## Al$_{4}$Sr$_{10}$Si$_{6}$O (Immm), r²SCAN geometry, a < b < c setting
LAK + Boltzmann transport with a constant mean free path results
remark: the same calculation in r2SCAN missed its lab check; the mean Hall coefficient's sign depends on the scattering that is assumed; so anisotropic that a polycrystal's value can lie far from the mean; numerically unsure, as it hardly conducts in one direction
ordinary Hall coefficient for B ∥ a and ω$_{cτ}$ ≪ 1 at 295 K (R$_{H}$ < 0 for electrons): 182 ×10⁻¹⁰ m³/C
ordinary R$_{H}$ (B ∥ b, B → 0, 295 K): 3.32 ×10⁻¹⁰ m³/C
ordinary Hall coefficient R$_{0}$ in the low-field limit (T = 295 K, H ∥ c, negative for electrons): 8.82 ×10⁻¹⁰ m³/C
ordinary R$_{H}$ at 295 K (low-field limit, directional average, negative if electron-like): 64.6 ×10⁻¹⁰ m³/C

## isolated C⁰–Tl⁰ atom pair, lowest-energy electronic solution found
scalar-relativistic r2SCAN results
E$_{HOMO}$ at R = 1.1 Å: -5.53 eV
E$_{HOMO}$ at R = 1.2 Å: -5.55 eV
E$_{HOMO}$ at R = 1.3 Å: -5.51 eV
E$_{HOMO}$ at R = 1.4 Å: -5.40 eV
E$_{HOMO}$ at R = 1.5 Å: -5.25 eV
E$_{HOMO}$ at R = 1.6 Å: -5.08 eV

## clean TiN(100) surface, reaction [C5HF6O2]* + MoO2Cl2 → Cl* + [C5HF6O2]MoO2Cl* at a full inhibitor layer of hexafluoroacetylacetone (enol) (bound by Hhfac → C5HO2F6* + ½ H2; 2.8 per nm²), A = 1.78 nm² per cell
r2SCAN+rVV10 results
remark: its electronic state is in doubt
Bader charge of the reacting Ti atom at the transition state: 1.97 e
Bader charge of the reacting O atom at the transition state: -1.20 e
Bader charge of the reacting Mo atom at the transition state: 2.47 e
Bader charge of the reacting Cl atom at the transition state: -0.62 e

## the gas-phase dissociative electron attachment e⁻ + Ni(EtCp)F → Ni(EtCp)⁻ + F
B2GP-PLYP-D3(BJ)//ωB97X-D3(BJ) results
remark: not checked against measurements; a ground state's spin is unsure
thermodynamic threshold (T = 0 K): 4.00 eV

## wurtzite AlN co-doped with Mg (25% of cation sites) and V (12.5% of cation sites), fully relaxed Al$_{30}$Mg$_{12}$V$_{6}$N$_{48}$ supercell, one special quasi-random structure
PBEsol results
remark: not checked against measurements
lattice parameter a: 3.188 angstrom
lattice constant c: 5.025 angstrom

## SiH$_{2}$CH$_{3}$ adsorbate on the Si termination of HfSi(210) (axis convention b < c < a)
rev-vdW-DF2 results
net charge of the adsorbed species by Bader analysis: -0.42 e
ΔΦ (after minus before adsorption) at one adsorbate per 1.07 nm²: -0.47 eV
highest adsorbate normal-mode frequency (harmonic approximation): 3035 1/cm

## diamond cubic Si (Fd-3m), Mg on Si's site, charge 0, spin 1, about C3v symmetry, nucleus: Si with 3 Si at 2.32 to 2.33 Å and 1 Mg at 2.61 Å, with the most spin, mean of 3 alike
r2SCAN on HSE06 geometries results
remark: the isotropic part lacks core polarization
²⁹Si Fermi contact term: -39.2 MHz
b(²⁹Si) (A∥ = a + 2b): -16.6 MHz

## cubic BAs, point defect Al$_{B}$, uncharged
r2SCAN + T-matrix and Boltzmann transport results
remark: this method missed its lab check
concentration of defects at which the phonon thermal conductivity at room temperature falls by 10%: 5.9e+17 cm^-3
concentration of defects at which the phonon thermal conductivity at room temperature falls by 50%: 7e+18 cm^-3

## Si$_{0.5}$Ge$_{0.5}$(100) with Si–OH and Ge–H on every dimer, alternating between the two sides of the row, etch step (*Ge)(*GeH)(*Si)Si(OH) + HF(g) → (*Ge)(*Si)SiF(OH) + *GeH2 (HF breaking the Si-Ge dimer bond), 1.22 nm² surface cell, reaction at Si breaking its 2.46 Å bond, initial-state bond distances 1.66 Å (O), 2.36 Å (Si), 2.40 Å (Ge) and 2.46 Å (Ge)
HSE06-D3(BJ)//r2SCAN+rVV10 with a ωB97M-V cluster correction results
remark: not checked against measurements; one random arrangement of the alloy
E$_{ads}$ of the reactant (negative if bound): -0.58 eV
reaction energy ΔE$_{r}$ (product relative to isolated reactants): -1.54 eV

## Ru5Si3 (Pbam), r2SCAN structure, axes c < a < b
PBEsol results
areal ballistic conductance for transport normal to the (001) plane: 0.642 ×10¹⁵ S/m²
areal ballistic conductance for transport normal to the (100) plane: 0.426 ×10¹⁵ S/m²
areal ballistic conductance for transport normal to the (010) plane: 0.395 ×10¹⁵ S/m²
areal ballistic conductance for transport normal to the (110) plane: 0.416 ×10¹⁵ S/m²
areal ballistic conductance for transport normal to the (101) plane: 0.588 ×10¹⁵ S/m²
areal ballistic conductance for transport normal to the (011) plane: 0.618 ×10¹⁵ S/m²

## transfer of CH$_{2}$CHCHCH$_{2}$ from adsorbed Rh(CH$_{2}$CHCHCH$_{2}$) to the Rh(111) surface, leaving a Rh adatom
harmonic transition-state theory on r2SCAN+rVV10//rev-vdW-DF2 results
remark: the same calculation in rev-vdW-DF2 missed its lab check on barriers; the saddle has no imaginary mode on a rigid slab; the slab's lower magnetic state isn't used
log10 of the rate constant of the forward reaction in s⁻¹ at 200 °C: 8.3
log10 of the rate constant of the forward reaction in s⁻¹ at 300 °C: 8.9
log10 of the rate constant of the forward reaction in s⁻¹ at 400 °C: 9.4
log10 of the reverse reaction rate per site in s⁻¹ at unit coverages and 300 °C: 10.2

## a-In–Ga–Zn–O with cation ratio In:Ga:Zn = 2:2:1, Ga atom (bonded to 5 O at 1.83 to 2.19 Å), quenched structure 4, no defects
r2SCAN results
remark: such values missed their lab check; a learned potential made the glass; the sign means little, as η is near 1
C_Q(⁷¹Ga): -11.8 MHz
η (EFG): 0.99

## a-GaZnO (Ga:Zn = 1:2), Zn atom (bonded to 4 O at 1.89 to 2.21 Å), quenched structure 2, no defects
r2SCAN with semicore states results
remark: such values missed their lab check; a learned potential made the glass
⁶⁷Zn C_Q: 38.7 MHz

## the gas-phase dissociation Sn(NH2) → Sn + NH2
r2SCAN-D4//ωB97X-D3(BJ) results
remark: not checked against measurements; an atom's spin-orbit lowering may be too small
D_0: 2.97 eV

## a-SiN:H with 20 at.% H (Si$_{44}$N$_{62}$H$_{26}$ model), reaction Si-N + NH3 → Si-NH2 + H-N of one molecule with one Si-N bond, at one 1.79 Å bond picked for a low transition state and for a low product, with the attacked Si bonded to 1 H and 3 N, and the leaving N to 1 H and 2 Si at angles of 109° and 136° to the bond, in the product
r2SCAN+rVV10 results
remark: the glass is a bond-switching model
net charge on the attacked Si by Bader partitioning: 3.02 e
Bader charge on the leaving N atom: -1.60 e
net atomic charge of the molecule's N from Bader analysis: -1.66 e
Bader charge on the transferred H atom: 0.42 e

## Al$_{2}$Cu (I4/mcm), freestanding 2.26 nm thick membrane with (110) surface orientation, made, 21 atomic layers, symmetric Al termination, as-cut d$_{12}$ = 1.35 Å to the subsurface Al layer, T = 300 K, I ∥ [1-1-1]
RPBE on rescaled r2SCAN geometries results
remark: not checked against measurements
ballistic-limit G/W: 23.1 G₀/nm
area-specific ballistic conductance G$_{bal}$/A: 0.776 ×10¹⁵ S/m²
per-area ballistic conductance ratio (G/A)/(G/A)_bulk: 0.799
conductivity relative to bulk at the same constant relaxation time: 0.617

## cubic In$_{2}$O$_{3}$, point defect P$_{In}$, indium site of C2 point symmetry, charge q = +2, scattering from mobile carriers omitted
r2SCAN + T-matrix and Boltzmann transport results
remark: this method missed its lab check on dopants that give free carriers; the defect's scattering is probably a little low; rough, as it's largely extrapolated to long waves
κ$_{L}$ at room temperature with 1 × 10²¹ defects/cm³: 3.84 W m-1 K-1

## gas-phase reaction Ge(NEt2)4 → Ge(NHEt)(NEt2)3 + C2H4
transition-state theory on PBE0-D3(BJ) results
remark: not checked against measurements
log10 of the high-pressure-limit rate constant in s⁻¹ at 200 °C: -16.3
log10 of the high-pressure-limit rate constant in s⁻¹ at 300 °C: -11.1
log10 of the high-pressure-limit rate constant in s⁻¹ at 400 °C: -7.5

## Sn$_{3}$GaZr$_{5}$ (P6$_{3}$/mcm), relaxed using the r2SCAN functional
PBEsol results
mean Fermi velocity v$_{F}$: 3.20 ×10⁵ m/s

## reaction 3 Ir(C2H4)2Cp(g) + SiHCl3(g) + 5/2 H2(g) → Ir3Si(s) + 3 CpH(g) + 6 C2H4(g) + 3 HCl(g)
RPBE//rev-vdW-DF2 results
remark: this method missed its lab check, putting depositions too far uphill
ΔE$_{el}$ for the reaction: -0.33 eV
Gibbs free energy of reaction at 200 °C and 1 bar partial pressure of each gas: -4.78 eV
Gibbs free energy of reaction at 300 °C and 1 bar partial pressure of each gas: -5.68 eV
Gibbs free energy of reaction at 400 °C and 1 bar partial pressure of each gas: -6.55 eV

## dissociative ionization of gaseous AlCl(OH) into Al(OH) + Cl⁺ + 2 e⁻ by electron impact
B2GP-PLYP-D3(BJ)//ωB97X-D3(BJ) results
remark: not checked against measurements
thermodynamic threshold (T = 0 K): 15.88 eV

## a parallel bilayer of WS2 on MoS2 in AbA CaC stacking, sites lettered from the bottom, anions in capitals, strained to a common lattice, in an applied vertical field D/ε0, positive upward, atoms held fixed
rev-vdW-DF2 results
remark: not checked against measurements
ΔE$_{tot}$ w.r.t. AbA BcB stacking at an applied E-field of 2 V/nm: -2.17 meV per unit cell

## zinc-blende InP (F-43m), interstitial Si, charge +2
PBEsol results
diagonal element of the isotropic on-site force-constant matrix of Si: 6.8 eV/Å²

## amorphous MoO3 with 4.1 OH per nm² (a model of molybdenum's native oxide), reaction O-H* + Hf(MeCp)2Me(OMe) → O-Hf(MeCp)2Me* + MeOH (Hf(MeCp)2Me(OMe) = methoxo(methyl)bis(methylcyclopentadienyl)hafnium), 1.46 nm² cell
r2SCAN+rVV10 results
remark: this method missed its lab check on barriers; from a constrained structure, not a true saddle; one patch of a glass that a learned potential made
TS energy relative to separated reactants: -0.96 eV